{"compound": "thermal ALD of rhodium on Rh(111) with [RhCl(PF3)2]2 as the precursor, followed by NH3 and then H2", "system": "doses: 10 Pa for 2 s then 100 Pa for 10 s then 100 Pa for 10 s, with 5 s purges", "method": "a mean-field microkinetic model on rev-vdW-DF2 (worse than guessing on published processes)", "remark": "this model missed its lab check; self-limited growth, with solid Rh2P favoured; not yet steady", "net Rh gain per ALD cycle at a substrate temperature of 300 °C [atoms/nm²]": 2.9}
{"compound": "thermal ALD of RhAl on Al/Rh-terminated RhAl(110) from [RhCl(CO)2]2, then Al(CH3)2Cl, then H2", "system": "doses: 10 Pa for 2 s then 100 Pa for 10 s then 100 Pa for 10 s, with 5 s purges", "method": "a mean-field microkinetic model on optB88-vdW//rev-vdW-DF2 (worse than guessing on published processes)", "remark": "this model missed its lab check; growth from the precursor alone may be false; the model has no sink for the precursor's carbon, so any that stays limits growth; self-limited growth, off the film's composition, with solid C favoured", "net Rh gain per ALD cycle at a substrate temperature of 200 °C [atoms/nm²]": 15}
{"compound": "thermal ALD of RhSi on Si-terminated MnP-type RhSi(011) (axes b < a < c) from Rh(Me-amd)(CO)2, then SiH3Cl", "system": "doses: 10 Pa for 2 s then 100 Pa for 10 s, with 5 s purges, Me-amd: N,N'-dimethylacetamidinate", "method": "a mean-field microkinetic model on r²SCAN+rVV10//rev-vdW-DF2 (worse than guessing on published processes)", "remark": "this model missed its lab check; growth from the precursor alone may be false; the precursor already loosens a ligand as it lands; the model has no sink for the precursor's carbon, so any that stays limits growth; some by-products' volatility is assumed; unlimited, CVD-like growth from an endless supply of gas, with solid Si3N4 favoured", "net Rh gain per ALD cycle at a substrate temperature of 300 °C [atoms/nm²]": 30, "net Si gain per ALD cycle at a substrate temperature of 300 °C [atoms/nm²]": 39}